Calculated properties

crystal, space group, case, functional, result
CaCoO7P2, P-1, -, PBE+U, lattice constant a 6.371 Å; lattice constant b 6.595 Å; lattice constant c 6.975 Å
ScInAl2N4, P2/m, -2% biaxial strain in the (001) plane, DFT-PBE, lattice constant a 5.187 Å; lattice constant b 3.023 Å; lattice constant c 5.393 Å; density 5.593 g/cm³; mean distance to the nearest neighbour 2.100 Å; shortest distance from Al to its first shell of neighbours 2.054 Å
SnSi5C6, Cm, -, DFT-r2SCAN, lattice constant a 11.76 Å; lattice constant b 3.149 Å; lattice constant c 7.532 Å; density 4.094 g/cm³; mean distance to the nearest neighbour 1.898 Å; β of the conventional cell 105.6 °
Sn2Si3C4Ge, R3m, -, rev-vdW-DF2, lattice constant a 3.186 Å; lattice constant c 50.61 Å; density 4.952 g/cm³; mean distance to the nearest neighbour 2.024 Å; shortest distance from Sn to its first shell of neighbours 2.079 Å; longest distance from Sn to its first shell of neighbours 2.275 Å